With CCSD(T)//ωB97X-D3(BJ), we obtain for the gas-phase dissociative ionization e⁻ + SnMe(OMe)2 → Sn(OMe)2⁺ (rearranged) + CH3 + 2 e⁻ (remark: not checked against measurements) a thermochemical reaction threshold ΔE(0 K) of 9.18 eV.
Calculations on the gas-phase dissociative ionization e⁻ + BMe3(PMe3) → BMe3 + PMe3⁺ + 2 e⁻ with B2GP-PLYP-D3(BJ)//ωB97X-D3(BJ) (remark: not checked against measurements) yield a thermochemical reaction threshold ΔE(0 K) of 8.40 eV.
With CCSD(T)//ωB97X-D3(BJ), we obtain for the ion-pair process e⁻ + Mn(CO)4 → [Mn(CO)3]⁻ + [CO]⁺ + e⁻ (gas phase) (remark: not checked against measurements; some of this molecule's thresholds have a large triples correction; a ground state's spin is unsure) a thermochemical reaction threshold ΔE(0 K) of 14.14 eV.
Calculations on the gas-phase dissociative electron attachment e⁻ + Te(NH2)(NHtBu) → Te(NH2) + NHtBu⁻ with ωB97M-V//ωB97X-D3(BJ) (remark: not checked against measurements) yield a thermochemical reaction threshold ΔE(0 K) of 1.39 eV.
Calculations on the gas-phase ion-pair formation e⁻ + La(vinyl)3 → La(vinyl)2⁺ + C2H3⁻ + e⁻ with ωB97M-V//ωB97X-D3(BJ) (remark: not checked against measurements) yield a thermochemical reaction threshold ΔE(0 K) of 7.47 eV.
Calculations on the gas-phase dissociative ionization e⁻ + Cu(NEt2) → Cu + NEt2⁺ (rearranged) + 2 e⁻ with CCSD(T)//ωB97X-D3(BJ) (remark: not checked against measurements) yield a thermochemical reaction threshold ΔE(0 K) of 7.36 eV.
With B2GP-PLYP-D3(BJ)//ωB97X-D3(BJ), we obtain for the gas-phase dissociative electron attachment e⁻ + GaCl2(hmds) → GaCl(hmds) + Cl⁻ (hmds: bis(trimethylsilyl)amido) (remark: not checked against measurements) a thermochemical reaction threshold ΔE(0 K) of 0.80 eV.
With B2GP-PLYP-D3(BJ)//ωB97X-D3(BJ), we obtain for the gas-phase dissociative ionization e⁻ + Y(OEt)3 → Y(OEt)2⁺ + OEt + 2 e⁻ (remark: not checked against measurements; a structure keeps a stray imaginary mode) a thermochemical reaction threshold ΔE(0 K) of 10.11 eV.
With ωB97M-V//ωB97X-D3(BJ), we obtain for the gas-phase dissociative electron attachment e⁻ + ScCl2(NiPr2) → ScCl(NiPr2) + Cl⁻ (remark: not checked against measurements) a thermochemical reaction threshold ΔE(0 K) of 1.78 eV.
Calculations on the gas-phase dissociative ionization e⁻ + CoCp(SMe2) → CoCp + Me2S⁺ + 2 e⁻ with B2GP-PLYP-D3(BJ)//ωB97X-D3(BJ) (remark: not checked against measurements) yield a thermochemical reaction threshold ΔE(0 K) of 10.05 eV.
Calculations on the gas-phase dissociative electron attachment e⁻ + AlMe2(hmds) → AlMe2 + hmds⁻ (hmds: bis(trimethylsilyl)amido) with ωB97M-V//ωB97X-D3(BJ) (remark: not checked against measurements) yield a thermochemical reaction threshold ΔE(0 K) of 2.37 eV.
Calculations on the gas-phase dissociative electron attachment e⁻ + SnH(NMe2)2 → SnH(NMe2)⁻ + NMe2 with CCSD(T)//ωB97X-D3(BJ) (remark: not checked against measurements) yield a thermochemical reaction threshold ΔE(0 K) of 0.42 eV.
Calculations on the gas-phase dissociative ionization e⁻ + TaO(OH)(OtBu)2 → TaO(OtBu)2 + OH⁺ + 2 e⁻ with B2GP-PLYP-D3(BJ)//ωB97X-D3(BJ) (remark: not checked against measurements) yield a thermochemical reaction threshold ΔE(0 K) of 18.46 eV.
With B2GP-PLYP-D3(BJ)//ωB97X-D3(BJ), we obtain for the gas-phase ion-pair formation e⁻ + TiH(vinyl)3 → TiH(vinyl)2⁺ + C2H3⁻ + e⁻ (remark: not checked against measurements) a thermochemical reaction threshold ΔE(0 K) of 9.04 eV.
With r²SCAN-D4//ωB97X-D3(BJ), we obtain for the gas-phase dissociative ionization e⁻ + W(CO)4(thf) → W(CO)3(thf) + CO⁺ + 2 e⁻ (thf: tetrahydrofuran) (remark: not checked against measurements) a thermochemical reaction threshold ΔE(0 K) of 15.93 eV.
Calculations on the AsCl(NiPr2)⁺ + Cl + 2e⁻ channel in electron ionization of gaseous AsCl2(NiPr2) with ωB97M-V//ωB97X-D3(BJ) (remark: not checked against measurements) yield a thermochemical reaction threshold ΔE(0 K) of 9.92 eV.
With PBE0-D3(BJ)//ωB97X-D3(BJ), we obtain for the gas-phase dissociative ionization e⁻ + CrO2(OH)(OtBu) → CrO2(OH) + OtBu⁺ (rearranged) + 2 e⁻ (remark: not checked against measurements; the double hybrid and the other functionals disagree) a thermochemical reaction threshold ΔE(0 K) of 8.91 eV.
Calculations on the gas-phase dissociative electron attachment e⁻ + Ni(allyl)(hfac) → Ni(allyl)⁻ + hfac (hfac: hexafluoroacetylacetonato) with PBE0-D3(BJ)//ωB97X-D3(BJ) (remark: not checked against measurements) yield a thermochemical reaction threshold ΔE(0 K) of 4.13 eV.
Calculations on e⁻ + Si(tBu)F3 → SiF3 + tBu⁺ + 2 e⁻ (gas-phase DI) with CCSD(T)//ωB97X-D3(BJ) (remark: not checked against measurements) yield a thermochemical reaction threshold ΔE(0 K) of 10.79 eV.
With ωB97M-V//ωB97X-D3(BJ), we obtain for the gas-phase dissociative ionization e⁻ + Si(NMe2)3(OH) → Si(NMe2)2(OH) + NMe2⁺ (rearranged) + 2 e⁻ (remark: not checked against measurements) a thermochemical reaction threshold ΔE(0 K) of 10.11 eV.
With PBE0-D3(BJ)//ωB97X-D3(BJ), we obtain for the gas-phase dissociative ionization e⁻ + Hf(NMe2)3(SMe) → Hf(NMe2)3⁺ + SMe + 2 e⁻ (remark: not checked against measurements) a thermochemical reaction threshold ΔE(0 K) of 9.26 eV.
With CCSD(T)//ωB97X-D3(BJ), we obtain for the gas-phase dissociative ionization e⁻ + BMe3(SMe2) → BMe3 + Me2S⁺ + 2 e⁻ (remark: not checked against measurements) a thermochemical reaction threshold ΔE(0 K) of 8.98 eV.
Calculations on the gas-phase dissociative electron attachment e⁻ + Mg(SiMe3)Cl → Mg(SiMe3) + Cl⁻ with ωB97M-V//ωB97X-D3(BJ) (remark: not checked against measurements) yield a thermochemical reaction threshold ΔE(0 K) of 1.37 eV.
Calculations on the AsH(NiPr2)⁺ + H + 2e⁻ channel in electron ionization of gaseous AsH2(NiPr2) with PBE0-D3(BJ)//ωB97X-D3(BJ) (remark: not checked against measurements) yield a thermochemical reaction threshold ΔE(0 K) of 9.13 eV.